Computed values

When Mg substituting for Ni in CaNiN [P42/mmc] (1 in 8) is calculated with PET-OMat-S (machine-learned potential), the energy of substitution is 0.7 eV. When the (001) surface plane of ferropseudobrookite (ferrous dititanate) (20.0 Å film) is calculated with HSE, the ionization potential is 5.0 eV. When TaW₅Mo₆(001) surface [Immm] (6.7 Å film) is calculated with HSE, the density of states within about 0.2 eV of the Fermi energy is 0.644 states/eV per atom. We ran GGA-PBEsol on the (100) surface of Li2SrAsH [Cmcm] (8.4 Å film) and found that its E_surf is 0.7 J/m2. When substitutional Cd on the Ag site (CdAg) in Zr₃Ag [Pm3̄n] (1 in 8) is calculated with r²SCAN, the density of states within about 0.4 eV of the Fermi energy is 1.062 states/eV per atom. We ran GGA-PBEsol on Pd₃AuCu [C2/c] and found that its density of states within about 0.2 eV of the Fermi energy is 1.110 states/eV per atom. We ran LDA on the (110) surface of RhNiCuZn [F-43m] (4.1 Å film) and found that its work function Φ is 5.1 eV. We ran GGA-PBEsol on Cs₂PdS₂(100) surface [Cmc2₁] (7.4 Å film) and found that its E_surf is 0.5 J/m2.